vapor-phase SiF2 insertion into a bond of ScCl3 producing Sc(SiClF2)Cl2; ωB97X-D3(BJ) (remark: the bond is only partly broken in the product); Hirshfeld charge on the Sc in the product 0.51 e; Hirshfeld charge on the Si in the product 0.38 e